{"compound": "SmZr2N3", "space_group": "No. 164", "method": "r²SCAN", "ΔHf [eV per atom]": -1.89}
{"compound": "Ag4Mg8Ga3SbSe16", "space_group": "No. 115", "method": "HSEsol", "ΔHf [eV per atom]": -0.91}